Simulation summary

When CrB-type MoB (001) (6.1 Å film) is calculated with DFT-PBEsol, the vacuum work function is 4.37 eV.